formula	symmetry	system	method	wavenumber of the lowest-lying optical phonon at the Brillouin zone centre (negative if imaginary) [1/cm]
BaRuAs	P4/nmm, tetragonal	(001) in-plane biaxial strain of -1%	HSE06 hybrid DFT	63.10
ordered Hg0.25Zn0.75Se0.5Te0.5	P3m1, trigonal	ε = +3% along [11-20], all other strain components zero	r2SCAN meta-GGA	22.66